DFT results

Q: What does r2SCAN+rVV10 give for an YGa2(10-11) slab (No. 191)?
A: The work function is 4.16 eV.

Task: estimate the r²SCAN result for Ba2HfTiO6 (P4mm).
Answer: bulk modulus 154 GPa

Q: What does r²SCAN give for high-temperature LiBH4?
A: The net moment is 0.00 μB/atom.

Task: estimate the r2SCAN+rVV10 result for a BI3(10-13) slab (No. 176).
Answer: surface energy 0.12 J/m2